Computed values

formula	space group	system	theory	remark	substitution energy [eV]
B20 NiSi	P213	V substituting for Si, 1 in 16	PET-MAD-S 1.6 (machine-learned potential)	-	-0.9
Fe₃Co₄Pt₃Ni₂	Pm, No. 6	Al_{Ni} (13-fold site), 1 out of 6	optPBE-vdW	doubtful: it includes the strain energy of another functional's geometry	-1.4
Zr₇C₂N₅	P-1, No. 2	S_{N} (site 1 of 3), 1 out of 10	SevenNet-0 (machine-learned potential)	-	1.3
Ti₂Ni	Fd-3m, No. 227	Mg_{Ti} (14-fold site), 1 out of 16	HSE06	-	0.4
rhombohedral perovskite BiAlO₃	-	P_{Bi}, 1 out of 8	PBEsol	-	0.1
CaGa4O7	C2/c	W substituting for Ca, 1 in 4	OFR2	doubtful: it includes the strain energy of another functional's geometry	8.1
BaSrAl₄	F-43m, No. 216	La_{Sr}, 1 out of 4	PBEsol	-	-0.7
Y₄Rh₃Pt	P4/mmm, No. 123	Al_{Pt}, 1 out of 4	r2SCAN	-	2.0